First-principles data

Compound  Case  Method  Remark  Result
hcp Ru(0001) / 14.7 O atoms per nm² / CsCl-type NiAl(110) junction  listed from the bottom up, matched at 13:7 surface cells, strained by up to 1.1%, close-packed rows parallel  r²SCAN  this method missed its lab check; an idealized interface; the parted faces rebuild; a lower structure may exist  interface-stack work of separation, weakest plane 2.22 J/m²
Σ43 (556)[1-10] symmetric tilt grain boundary in bcc Ta  -  r²SCAN  not checked against measurements; a lower structure may exist; may depend on the cell's size  work of separation of the interface 4.59 J/m²
Σ21 (111) twist grain boundary in fluorite NiSi2  -  RPBE  not checked against measurements  work of separation of the interface 1.11 J/m²
Σ99(771)[1-10] symmetric tilt GB in fcc Cu  -  PBEsol  not checked against measurements  work of separation of the interface 3.13 J/m²
(32-51) twin boundary of WC (WC structure)  -  r²SCAN  not checked against measurements; a lower structure may exist; may not be converged  work of separation of the interface 4.31 J/m²
Σ51 (551)[1-10] symmetric tilt grain boundary in bcc W  -  RPBE  not checked against measurements; may depend on the cell's size  work of separation of the interface 4.46 J/m²
F-decorated interface (8.2 F/nm²) between two Si-terminated fluorite CoSi2(111) crystals  listed from the bottom up, close-packed rows parallel, the two leads aligned  PBEsol  the same calculation in r2SCAN missed its lab check; an idealized interface; a lower structure may exist  interface-stack work of separation, weakest plane 1.04 J/m²
the Σ25 (534)[11-2] symmetric tilt grain boundary in fcc Al  -  PBEsol  not checked against measurements  work of separation of the interface 1.63 J/m²